W5As4 in I4/m, (110) surface, 6.8 Å film | r2SCAN meta-GGA | mean distance to the nearest neighbour: 2.555 Å | distance between the film's outermost nuclei: 4.885 Å | shortest distance between two atoms: 2.513 Å
PbZnTe2 in R3m, sheet, 3 layers | HSE06+D3 | mean distance to the nearest neighbour: 2.776 Å | height between the outermost atoms: 22.46 Å | mean spacing of the layers: 8.650 Å
Cs2TcBr6 in Fm-3m, (110) face, film 7.4 angstroms in thickness | r2SCAN meta-GGA | mean distance to the nearest neighbour: 2.769 Å | distance between the film's outermost nuclei: 7.134 Å | shortest distance between two atoms: 2.487 Å
TaWSi, (010)-oriented film, film thickness ca. 9 Å, Miller indices {100} in the underlying tetragonal lattice, Nb substitution at the outermost Ta positions | DFT (PBEsol) | mean distance to the nearest neighbour: 2.533 Å | height between the outermost atoms: 7.638 Å | distance from a replaced site to the nearest atom of the rest of the film: 2.557 Å